Relaxed structures from a DFT study of P on Rh's site at the 1/2⟨110⟩ edge dislocation in Rh (Fm-3m)

They can include metastable forms and reference structures, such as a clean host or a free molecule. Learned potentials proposed many of the starting structures, and made any amorphous part.

The defect in the dipole's cell (PRh743), relaxed in PBEsol with the first 500 atoms held:
744
Lattice="41.6992 0 0 0.0692 26.1953 2.3156 0 0 9.2623" pbc="T T T"
Rh 36.153 1.019 0.745
Rh 38.925 1.153 0.724
Rh 0.006 1.285 0.7
Rh 11.214 1.309 0.691
Rh 2.791 1.379 0.671
Rh 5.601 1.407 0.656
Rh 8.422 1.389 0.664
Rh 22.491 7.32 0.716
Rh 25.157 7.276 0.715
Rh 27.825 7.275 0.715
Rh 30.493 7.317 0.715
Rh 19.832 7.403 0.717
Rh 33.156 7.396 0.716
Rh 17.188 7.516 0.725
Rh 35.806 7.503 0.72
Rh 38.43 7.634 0.739
Rh 33.389 0.894 0.767
Rh 14.578 7.658 0.751
Rh 12.017 7.824 0.811
Rh 41.007 7.792 0.788
Rh 1.848 7.905 0.868
Rh 4.384 7.889 0.949
Rh 9.481 7.899 0.9
Rh 6.939 7.875 0.963
Rh 7.033 3.547 1.344
Rh 12.718 3.399 1.441
Rh 1.308 3.503 1.411
Rh 9.903 3.521 1.391
Rh 4.162 3.551 1.354
Rh 29.216 2.93 1.529
Rh 31.953 3.004 1.519
Rh 34.696 3.109 1.502
Rh 37.447 3.234 1.481
Rh 15.493 3.253 1.474
Rh 40.213 3.371 1.452
Rh 21.224 9.548 1.485
Rh 23.859 9.484 1.477
Rh 26.498 9.463 1.474
Rh 29.138 9.481 1.477
Rh 31.776 9.541 1.483
Rh 18.597 9.649 1.496
Rh 34.407 9.638 1.492
Rh 15.987 9.783 1.515
Rh 37.022 9.764 1.509
Rh 13.395 9.936 1.548
Rh 39.62 9.91 1.537
Rh 34.248 16.243 1.51
Rh 36.844 16.389 1.54
Rh 0.509 10.043 1.577
Rh 3.093 10.103 1.615
Rh 5.663 10.103 1.632
Rh 8.229 10.099 1.623
Rh 10.809 10.058 1.59
Rh 39.457 16.518 1.558
Rh 0.388 16.619 1.567
Rh 10.941 16.633 1.568
Rh 3.026 16.684 1.574
Rh 5.665 16.708 1.577
Rh 8.304 16.691 1.575
Rh 5.607 5.671 1.94
Rh 2.731 5.662 2.002
Rh 8.459 5.662 1.965
Rh 11.401 5.601 2.108
Rh 16.992 5.339 2.244
Rh 35.967 5.327 2.25
Rh 14.24 5.472 2.208
Rh 38.702 5.452 2.223
Rh 41.498 5.583 2.156
Rh 30.432 11.698 2.241
Rh 7.062 25.436 2.25
Rh 25.132 5.09 2.277
Rh 27.836 5.09 2.277
Rh 30.541 5.136 2.273
Rh 19.714 5.225 2.262
Rh 33.25 5.219 2.264
Rh 33.052 11.78 2.257
Rh 35.662 11.901 2.276
Rh 38.263 12.043 2.299
Rh 14.754 12.065 2.305
Rh 12.157 12.201 2.336
Rh 40.862 12.181 2.328
Rh 32.866 18.359 2.256
Rh 35.438 18.519 2.309
Rh 38.056 18.652 2.33
Rh 1.667 18.846 2.336
Rh 40.704 18.763 2.335
Rh 4.334 18.893 2.336
Rh 7.002 18.897 2.336
Rh 9.669 18.858 2.336
Rh 34.92 25 2.33
Rh 37.693 25.135 2.309
Rh 40.458 25.262 2.287
Rh 1.52 25.368 2.266
Rh 4.286 25.429 2.251
Rh 9.834 25.385 2.261
Rh 1.765 12.274 2.36
Rh 4.365 12.309 2.383
Rh 6.959 12.308 2.386
Rh 9.555 12.281 2.368
Rh 32.139 24.871 2.355
Rh 37.538 1.086 3.05
Rh 12.607 1.247 3.021
Rh 40.314 1.221 3.028
Rh 1.398 1.339 3
Rh 4.191 1.401 2.976
Rh 7.014 1.404 2.972
Rh 9.82 1.358 2.991
Rh 23.824 7.293 3.031
Rh 26.491 7.27 3.03
Rh 29.16 7.291 3.031
Rh 21.16 7.357 3.032
Rh 31.826 7.352 3.031
Rh 34.484 7.447 3.033
Rh 18.507 7.456 3.035
Rh 15.878 7.583 3.05
Rh 37.122 7.566 3.042
Rh 31.704 13.924 3.019
Rh 34.305 14.039 3.05
Rh 32.009 0.839 3.093
Rh 34.77 0.955 3.071
Rh 13.291 7.742 3.093
Rh 39.725 7.71 3.074
Rh 0.58 7.864 3.14
Rh 36.904 14.182 3.078
Rh 13.514 14.338 3.102
Rh 39.507 14.319 3.099
Rh 0.423 14.427 3.116
Rh 10.9 14.44 3.12
Rh 3.044 14.491 3.131
Rh 5.663 14.512 3.139
Rh 8.281 14.496 3.134
Rh 36.52 20.767 3.131
Rh 39.245 20.887 3.111
Rh 0.26 20.987 3.099
Rh 11.084 21.003 3.098
Rh 2.967 21.057 3.092
Rh 5.671 21.086 3.089
Rh 8.376 21.067 3.091
Rh 3.115 7.908 3.229
Rh 10.748 7.88 3.169
Rh 33.753 20.635 3.176
Rh 5.66 7.875 3.282
Rh 8.213 7.888 3.255
Rh 2.727 3.541 3.696
Rh 5.598 3.55 3.658
Rh 8.47 3.543 3.677
Rh 11.318 3.47 3.736
Rh 30.584 2.962 3.841
Rh 33.324 3.054 3.827
Rh 36.07 3.17 3.808
Rh 14.108 3.325 3.774
Rh 38.828 3.302 3.783
Rh 41.604 3.441 3.75
Rh 22.541 9.511 3.796
Rh 25.179 9.468 3.791
Rh 27.818 9.467 3.79
Rh 30.457 9.506 3.795
Rh 19.909 9.594 3.805
Rh 33.093 9.586 3.803
Rh 17.29 9.713 3.82
Rh 35.717 9.698 3.815
Rh 38.323 9.835 3.837
Rh 14.689 9.859 3.846
Rh 32.954 16.171 3.806
Rh 35.545 16.317 3.842
Rh 1.567 23.199 3.843
Rh 9.782 23.215 3.841
Rh 4.304 23.256 3.836
Rh 7.043 23.263 3.835
Rh 12.102 10.006 3.884
Rh 40.914 9.983 3.872
Rh 1.802 10.084 3.913
Rh 4.38 10.106 3.942
Rh 6.945 10.101 3.946
Rh 9.517 10.087 3.924
Rh 38.149 16.457 3.866
Rh 12.256 16.589 3.879
Rh 40.77 16.573 3.879
Rh 1.706 16.656 3.886
Rh 4.346 16.701 3.892
Rh 6.985 16.704 3.892
Rh 9.623 16.667 3.887
Rh 35.018 22.852 3.903
Rh 37.778 22.985 3.877
Rh 40.526 23.104 3.858
Rh 9.921 5.642 4.338
Rh 4.181 5.672 4.271
Rh 7.027 5.668 4.258
Rh 1.252 5.631 4.398
Rh 15.623 5.404 4.545
Rh 12.839 5.542 4.488
Rh 40.089 5.519 4.515
Rh 26.484 5.084 4.593
Rh 29.188 5.107 4.591
Rh 31.895 5.173 4.585
Rh 18.355 5.279 4.57
Rh 34.607 5.27 4.573
Rh 37.33 5.388 4.554
Rh 29.122 11.675 4.55
Rh 31.743 11.733 4.564
Rh 34.359 11.836 4.581
Rh 16.052 11.989 4.606
Rh 36.964 11.971 4.602
Rh 13.456 12.138 4.636
Rh 39.562 12.115 4.629
Rh 34.145 18.441 4.602
Rh 36.742 18.589 4.638
Rh 39.378 18.711 4.65
Rh 36.308 25.068 4.635
Rh 39.076 25.2 4.614
Rh 0.14 25.319 4.592
Rh 11.216 25.34 4.587
Rh 2.901 25.405 4.573
Rh 5.673 25.44 4.565
Rh 8.449 25.417 4.569
Rh 0.464 12.235 4.659
Rh 10.856 12.248 4.668
Rh 3.066 12.298 4.689
Rh 5.662 12.311 4.703
Rh 8.256 12.3 4.695
Rh 0.334 18.808 4.651
Rh 11.001 18.823 4.651
Rh 3 18.874 4.652
Rh 5.669 18.9 4.652
Rh 8.336 18.883 4.652
Rh 33.53 24.933 4.658
Rh 0.006 1.285 5.331
Rh 11.214 1.309 5.322
Rh 2.791 1.379 5.302
Rh 5.601 1.407 5.287
Rh 8.422 1.389 5.295
Rh 22.491 7.32 5.347
Rh 25.157 7.276 5.346
Rh 27.825 7.275 5.346
Rh 30.493 7.317 5.347
Rh 19.832 7.403 5.348
Rh 33.156 7.396 5.347
Rh 33.389 0.894 5.398
Rh 36.153 1.019 5.376
Rh 38.925 1.153 5.355
Rh 17.188 7.516 5.356
Rh 35.806 7.503 5.351
Rh 38.43 7.634 5.37
Rh 14.578 7.658 5.382
Rh 12.017 7.824 5.443
Rh 41.007 7.792 5.419
Rh 33.005 13.975 5.351
Rh 35.604 14.11 5.38
Rh 38.204 14.253 5.405
Rh 12.208 14.394 5.427
Rh 40.813 14.378 5.423
Rh 1.733 14.465 5.44
Rh 9.59 14.474 5.443
Rh 37.885 20.829 5.435
Rh 40.603 20.94 5.42
Rh 1.614 21.026 5.41
Rh 9.729 21.04 5.409
Rh 4.32 21.077 5.406
Rh 7.023 21.083 5.405
Rh 1.848 7.905 5.5
Rh 9.481 7.899 5.531
Rh 4.354 14.506 5.452
Rh 6.972 14.509 5.454
Rh 35.145 20.702 5.464
Rh 4.384 7.889 5.58
Rh 6.939 7.875 5.594
Rh 1.308 3.503 6.042
Rh 7.033 3.547 5.975
Rh 9.903 3.521 6.022
Rh 4.162 3.551 5.985
Rh 34.696 3.109 6.133
Rh 37.447 3.234 6.112
Rh 15.493 3.252 6.105
Rh 12.718 3.399 6.072
Rh 40.213 3.371 6.083
Rh 21.224 9.548 6.116
Rh 23.859 9.484 6.108
Rh 26.498 9.463 6.105
Rh 29.138 9.481 6.108
Rh 31.776 9.541 6.114
Rh 18.597 9.649 6.127
Rh 34.407 9.638 6.123
Rh 15.987 9.783 6.147
Rh 37.022 9.764 6.14
Rh 34.248 16.243 6.141
Rh 5.673 23.266 6.15
Rh 29.216 2.93 6.161
Rh 31.953 3.004 6.15
Rh 13.395 9.936 6.179
Rh 39.62 9.91 6.169
Rh 0.509 10.043 6.208
Rh 3.093 10.103 6.246
Rh 10.809 10.058 6.221
Rh 36.844 16.389 6.171
Rh 39.457 16.518 6.189
Rh 0.388 16.619 6.198
Rh 10.941 16.633 6.199
Rh 3.026 16.684 6.205
Rh 5.665 16.708 6.208
Rh 8.304 16.691 6.206
Rh 33.633 22.782 6.235
Rh 36.4 22.92 6.205
Rh 39.153 23.047 6.183
Rh 0.198 23.155 6.166
Rh 2.935 23.233 6.154
Rh 8.413 23.245 6.153
Rh 11.152 23.174 6.163
Rh 5.663 10.103 6.263
Rh 8.229 10.099 6.254
Rh 2.731 5.662 6.633
Rh 5.607 5.671 6.571
Rh 8.459 5.662 6.597
Rh 11.401 5.601 6.739
Rh 14.24 5.472 6.839
Rh 41.498 5.583 6.787
Rh 25.132 5.09 6.908
Rh 27.836 5.09 6.908
Rh 30.541 5.136 6.904
Rh 19.714 5.225 6.893
Rh 33.25 5.219 6.895
Rh 16.992 5.339 6.875
Rh 35.967 5.327 6.881
Rh 38.702 5.452 6.854
Rh 30.432 11.698 6.872
Rh 33.052 11.78 6.888
Rh 35.662 11.901 6.907
Rh 38.263 12.043 6.93
Rh 14.754 12.065 6.936
Rh 32.866 18.359 6.887
Rh 35.438 18.519 6.94
Rh 37.693 25.135 6.94
Rh 40.458 25.262 6.919
Rh 1.52 25.368 6.897
Rh 4.286 25.429 6.883
Rh 7.062 25.436 6.881
Rh 9.834 25.385 6.892
Rh 12.157 12.201 6.967
Rh 40.862 12.181 6.959
Rh 1.765 12.274 6.991
Rh 4.365 12.309 7.014
Rh 6.959 12.308 7.017
Rh 9.555 12.281 6.999
Rh 38.056 18.652 6.961
Rh 1.667 18.846 6.967
Rh 40.704 18.763 6.967
Rh 4.334 18.893 6.967
Rh 7.002 18.897 6.967
Rh 9.669 18.858 6.967
Rh 32.139 24.871 6.986
Rh 34.92 25 6.961
Rh 1.398 1.339 7.631
Rh 4.191 1.401 7.607
Rh 7.014 1.404 7.603
Rh 9.82 1.358 7.622
Rh 31.704 13.924 7.65
Rh 32.009 0.839 7.724
Rh 34.77 0.955 7.702
Rh 37.538 1.086 7.681
Rh 12.607 1.247 7.652
Rh 40.314 1.221 7.659
Rh 23.824 7.293 7.662
Rh 26.491 7.27 7.661
Rh 29.16 7.291 7.662
Rh 21.16 7.357 7.663
Rh 31.826 7.352 7.662
Rh 34.484 7.447 7.663
Rh 18.507 7.456 7.666
Rh 15.878 7.583 7.681
Rh 37.122 7.566 7.673
Rh 13.291 7.742 7.723
Rh 39.725 7.71 7.705
Rh 34.305 14.039 7.682
Rh 36.904 14.182 7.709
Rh 13.514 14.338 7.733
Rh 39.507 14.319 7.73
Rh 0.423 14.427 7.747
Rh 39.245 20.887 7.742
Rh 0.26 20.987 7.73
Rh 11.084 21.003 7.729
Rh 2.967 21.057 7.723
Rh 5.671 21.086 7.721
Rh 8.376 21.067 7.722
Rh 0.58 7.864 7.771
Rh 10.748 7.88 7.8
Rh 10.9 14.44 7.751
Rh 3.044 14.491 7.762
Rh 5.663 14.512 7.77
Rh 8.281 14.496 7.765
Rh 33.753 20.635 7.808
Rh 36.52 20.767 7.763
Rh 3.115 7.909 7.86
Rh 5.66 7.875 7.913
Rh 8.213 7.888 7.885
Rh 2.727 3.541 8.327
Rh 5.598 3.55 8.288
Rh 8.47 3.543 8.308
Rh 36.07 3.17 8.439
Rh 14.108 3.325 8.405
Rh 38.828 3.302 8.414
Rh 41.604 3.441 8.381
Rh 11.318 3.469 8.366
Rh 22.541 9.511 8.427
Rh 25.179 9.468 8.421
Rh 27.818 9.467 8.421
Rh 30.457 9.506 8.426
Rh 19.909 9.594 8.436
Rh 33.093 9.586 8.434
Rh 35.717 9.698 8.446
Rh 32.954 16.171 8.437
Rh 30.584 2.962 8.472
Rh 33.324 3.054 8.457
Rh 17.29 9.713 8.451
Rh 38.323 9.835 8.468
Rh 14.689 9.859 8.477
Rh 12.102 10.006 8.515
Rh 40.914 9.983 8.503
Rh 1.802 10.084 8.544
Rh 35.545 16.317 8.473
Rh 38.149 16.457 8.497
Rh 12.256 16.589 8.51
Rh 40.77 16.573 8.51
Rh 1.706 16.656 8.517
Rh 4.346 16.701 8.523
Rh 6.985 16.704 8.523
Rh 9.623 16.667 8.518
Rh 35.018 22.852 8.534
Rh 37.778 22.985 8.508
Rh 40.526 23.104 8.489
Rh 1.567 23.199 8.474
Rh 9.782 23.215 8.472
Rh 4.304 23.256 8.467
Rh 7.043 23.263 8.466
Rh 4.38 10.106 8.573
Rh 6.945 10.101 8.577
Rh 9.517 10.087 8.555
Rh 4.181 5.672 8.902
Rh 7.027 5.668 8.889
Rh 1.251 5.631 9.029
Rh 9.921 5.642 8.969
Rh 12.839 5.542 9.119
Rh 40.089 5.519 9.145
Rh 26.484 5.084 9.224
Rh 29.188 5.107 9.222
Rh 31.895 5.173 9.216
Rh 18.355 5.279 9.201
Rh 34.607 5.27 9.204
Rh 15.623 5.404 9.176
Rh 37.33 5.388 9.185
Rh 29.122 11.675 9.181
Rh 31.743 11.733 9.195
Rh 34.359 11.836 9.212
Rh 16.052 11.989 9.237
Rh 36.964 11.971 9.233
Rh 34.145 18.441 9.233
Rh 39.076 25.2 9.245
Rh 0.14 25.319 9.223
Rh 11.216 25.34 9.218
Rh 2.901 25.405 9.204
Rh 5.673 25.44 9.196
Rh 8.449 25.417 9.2
Rh 13.456 12.138 9.266
Rh 39.562 12.115 9.259
Rh 0.464 12.235 9.29
Rh 10.856 12.248 9.299
Rh 3.066 12.298 9.32
Rh 5.662 12.311 9.334
Rh 8.256 12.3 9.326
Rh 36.742 18.589 9.269
Rh 39.378 18.711 9.28
Rh 0.334 18.808 9.282
Rh 11.001 18.823 9.282
Rh 3 18.874 9.282
Rh 5.669 18.9 9.283
Rh 8.336 18.883 9.282
Rh 33.53 24.933 9.288
Rh 36.308 25.068 9.266
Rh 33.005 13.975 9.982
Rh 35.604 14.11 10.011
Rh 38.204 14.253 10.035
Rh 1.614 21.026 10.041
Rh 9.729 21.04 10.04
Rh 4.32 21.078 10.036
Rh 7.023 21.083 10.036
Rh 12.208 14.394 10.057
Rh 40.813 14.378 10.054
Rh 1.733 14.465 10.071
Rh 4.354 14.506 10.083
Rh 6.972 14.509 10.085
Rh 9.59 14.474 10.074
Rh 35.145 20.702 10.095
Rh 37.885 20.829 10.066
Rh 40.603 20.94 10.051
Rh 36.4 22.92 10.836
Rh 39.153 23.047 10.813
Rh 0.198 23.155 10.796
Rh 2.935 23.233 10.785
Rh 8.413 23.245 10.784
Rh 11.152 23.174 10.794
Rh 5.673 23.266 10.781
Rh 33.633 22.782 10.866
Rh 16.784 1.032 0.738
Rh 14.001 1.177 0.717
Rh 25.087 0.733 0.791
Rh 22.32 0.775 0.777
Rh 27.875 0.75 0.8
Rh 30.636 0.798 0.787
Rh 19.56 0.887 0.755
Rh 26.492 16.072 1.424
Rh 29.071 16.062 1.436
Rh 23.739 2.926 1.524
Rh 26.477 2.905 1.528
Rh 21.002 2.999 1.514
Rh 18.257 3.114 1.495
Rh 21.371 16.135 1.494
Rh 23.909 16.117 1.451
Rh 31.656 16.117 1.471
Rh 18.772 16.245 1.515
Rh 16.176 16.401 1.544
Rh 13.568 16.535 1.559
Rh 25.178 18.291 2.096
Rh 27.766 18.268 2.107
Rh 22.575 11.707 2.243
Rh 25.193 11.663 2.231
Rh 27.812 11.66 2.23
Rh 30.314 18.259 2.177
Rh 22.425 5.136 2.271
Rh 19.958 11.785 2.261
Rh 17.35 11.912 2.28
Rh 20.146 18.333 2.276
Rh 17.589 18.53 2.314
Rh 14.972 18.665 2.332
Rh 12.327 18.78 2.335
Rh 22.588 18.94 2.334
Rh 20.949 24.842 2.345
Rh 18.151 25.005 2.323
Rh 15.368 25.155 2.302
Rh 12.598 25.286 2.281
Rh 23.732 24.762 2.37
Rh 26.578 24.786 2.398
Rh 29.371 24.797 2.381
Rh 15.393 1.105 3.044
Rh 21.311 13.931 3.022
Rh 23.908 13.874 2.991
Rh 26.502 13.856 2.981
Rh 29.099 13.867 2.993
Rh 23.701 0.75 3.099
Rh 26.48 0.733 3.111
Rh 20.94 0.827 3.083
Rh 29.256 0.766 3.111
Rh 18.174 0.956 3.061
Rh 18.71 14.042 3.055
Rh 16.115 14.199 3.082
Rh 19.191 20.616 3.144
Rh 16.493 20.781 3.125
Rh 13.793 20.906 3.108
Rh 30.888 20.53 3.291
Rh 25.241 20.492 3.41
Rh 28.019 20.497 3.393
Rh 25.212 16.061 3.737
Rh 27.782 16.059 3.741
Rh 25.107 2.908 3.842
Rh 27.844 2.909 3.844
Rh 22.371 2.956 3.836
Rh 19.631 3.053 3.821
Rh 16.881 3.178 3.8
Rh 22.645 16.094 3.761
Rh 30.364 16.077 3.767
Rh 20.064 16.156 3.811
Rh 17.477 16.329 3.848
P 22.292 20.723 3.765
Rh 14.875 16.473 3.869
Rh 20.853 22.64 3.883
Rh 23.685 22.582 3.939
Rh 32.245 22.715 3.935
Rh 18.033 22.859 3.896
Rh 15.27 23.006 3.872
Rh 12.523 23.125 3.854
Rh 26.601 22.631 4.018
Rh 29.437 22.637 3.985
Rh 23.956 18.252 4.43
Rh 26.506 18.282 4.413
Rh 26.502 11.658 4.544
Rh 29.053 18.252 4.452
Rh 31.59 18.293 4.533
Rh 23.779 5.106 4.59
Rh 21.072 5.172 4.583
Rh 21.266 11.736 4.567
Rh 23.885 11.677 4.55
Rh 18.652 11.845 4.585
Rh 21.408 18.246 4.561
Rh 18.879 18.446 4.623
Rh 16.286 18.603 4.642
Rh 13.652 18.727 4.649
Rh 19.547 24.925 4.645
Rh 16.755 25.082 4.627
Rh 13.982 25.223 4.608
Rh 22.341 24.802 4.674
Rh 25.157 24.77 4.699
Rh 27.977 24.78 4.706
Rh 30.758 24.827 4.685
Rh 14.001 1.177 5.348
Rh 22.611 13.894 5.32
Rh 25.206 13.863 5.301
Rh 27.8 13.857 5.3
Rh 30.402 13.888 5.321
Rh 25.091 0.737 5.424
Rh 27.868 0.742 5.428
Rh 22.32 0.776 5.415
Rh 30.634 0.797 5.418
Rh 19.556 0.891 5.39
Rh 16.785 1.03 5.369
Rh 20.01 13.976 5.356
Rh 17.413 14.123 5.386
Rh 14.816 14.271 5.408
Rh 15.148 20.847 5.431
Rh 12.437 20.958 5.418
Rh 20.72 20.537 5.511
Rh 32.346 20.573 5.533
Rh 17.889 20.714 5.466
Rh 23.694 20.489 5.686
Rh 26.579 20.496 5.735
Rh 29.433 20.504 5.674
Rh 21.002 3 6.145
Rh 18.256 3.116 6.128
Rh 21.356 16.11 6.117
Rh 23.934 16.075 6.072
Rh 26.501 16.061 6.056
Rh 29.074 16.061 6.067
Rh 31.659 16.115 6.102
Rh 23.739 2.927 6.155
Rh 26.478 2.906 6.16
Rh 18.773 16.248 6.151
Rh 16.179 16.404 6.175
Rh 13.568 16.535 6.19
Rh 19.432 22.774 6.215
Rh 16.653 22.935 6.196
Rh 13.895 23.069 6.179
Rh 22.251 22.646 6.287
Rh 25.148 22.619 6.308
Rh 28.008 22.624 6.319
Rh 30.846 22.66 6.273
Rh 25.227 18.296 6.725
Rh 27.783 18.272 6.735
Rh 22.683 18.265 6.817
Rh 30.323 18.259 6.809
Rh 22.426 5.136 6.903
Rh 22.575 11.709 6.872
Rh 25.193 11.663 6.862
Rh 27.81 11.662 6.863
Rh 19.958 11.787 6.893
Rh 17.351 11.914 6.912
Rh 20.157 18.359 6.911
Rh 17.589 18.53 6.947
Rh 15.369 25.155 6.933
Rh 12.598 25.286 6.912
Rh 14.972 18.668 6.962
Rh 12.328 18.78 6.966
Rh 23.742 24.777 6.991
Rh 26.559 24.767 7.016
Rh 29.367 24.793 7.011
Rh 20.937 24.855 6.968
Rh 18.152 25.004 6.951
Rh 23.91 13.875 7.627
Rh 26.503 13.861 7.615
Rh 29.1 13.867 7.625
Rh 26.484 0.738 7.745
Rh 20.938 0.83 7.716
Rh 23.703 0.751 7.734
Rh 29.254 0.766 7.74
Rh 18.174 0.958 7.695
Rh 15.394 1.104 7.674
Rh 21.31 13.935 7.656
Rh 18.711 14.05 7.687
Rh 16.115 14.199 7.712
Rh 13.794 20.907 7.741
Rh 19.261 20.633 7.795
Rh 16.507 20.782 7.757
Rh 30.896 20.531 7.923
Rh 22.299 20.519 8.037
Rh 25.199 20.508 8.036
Rh 28.003 20.497 8.028
Rh 16.878 3.181 8.432
Rh 22.652 16.087 8.416
Rh 25.219 16.074 8.38
Rh 27.785 16.061 8.374
Rh 30.365 16.078 8.398
Rh 25.108 2.909 8.474
Rh 27.848 2.915 8.476
Rh 22.371 2.957 8.468
Rh 19.63 3.054 8.453
Rh 20.068 16.179 8.456
Rh 17.477 16.328 8.481
Rh 14.876 16.473 8.499
Rh 20.823 22.679 8.546
Rh 18.037 22.86 8.522
Rh 15.272 23.006 8.502
Rh 12.522 23.126 8.485
Rh 23.724 22.646 8.599
Rh 26.589 22.635 8.636
Rh 29.435 22.633 8.614
Rh 32.247 22.717 8.567
Rh 26.505 18.285 9.041
Rh 23.951 18.309 9.072
Rh 29.053 18.257 9.083
Rh 23.779 5.106 9.221
Rh 21.071 5.173 9.214
Rh 21.267 11.737 9.198
Rh 23.883 11.679 9.183
Rh 26.497 11.668 9.178
Rh 18.656 11.856 9.219
Rh 21.44 18.282 9.202
Rh 31.59 18.294 9.166
Rh 18.882 18.447 9.247
Rh 13.982 25.223 9.238
Rh 16.284 18.601 9.272
Rh 13.653 18.727 9.28
Rh 22.336 24.803 9.297
Rh 25.156 24.781 9.332
Rh 27.972 24.779 9.333
Rh 30.758 24.826 9.314
Rh 19.549 24.926 9.277
Rh 16.757 25.083 9.259
Rh 25.2 13.878 9.936
Rh 27.799 13.861 9.933
Rh 22.609 13.903 9.957
Rh 30.401 13.889 9.952
Rh 20.012 13.986 9.989
Rh 17.411 14.123 10.017
Rh 14.815 14.269 10.038
Rh 12.434 20.958 10.049
Rh 20.631 20.534 10.146
Rh 17.868 20.713 10.084
Rh 15.146 20.847 10.06
Rh 32.351 20.573 10.165
Rh 29.441 20.506 10.301
Rh 23.901 20.61 10.265
Rh 26.616 20.502 10.364
Rh 22.24 22.596 10.846
Rh 16.652 22.937 10.828
Rh 13.894 23.069 10.809
Rh 28.021 22.633 10.95
Rh 30.848 22.661 10.904
Rh 19.43 22.772 10.853
Rh 25.215 22.663 10.963
